PBEsol on HSE06 geometries run on tetragonal SrTiO₃, substitutional Ru on the Ti site, charge 0, spin 1, about C1 symmetry, nucleus: Ru with 6 O at 1.90 to 2.01 Å, part of the defect and with the most spin (remark: not checked against measurements; some of the distortion may be the host's own) finished: ¹⁰¹Ru nuclear quadrupole coupling constant e²qQ/h = 75.2 MHz